Simulation summary

| crystal | method | remark | intralayer hop rate per path on the terrace, 25 °C [s⁻¹] | intralayer hop rate per path on the terrace, 100 °C [s⁻¹] | intralayer hop rate per path on the terrace, 250 °C [s⁻¹] |
|---|---|---|---|---|---|
| adsorbed Mn monomer at a type-B step (triangular microfacet) on Ir(111) | transition-state theory on RPBE with r2SCAN+rVV10's prefactor | the same calculation in r2SCAN+rVV10 missed its lab check on barriers | 2.9e+09 | 1.1e+10 | 5.2e+10 |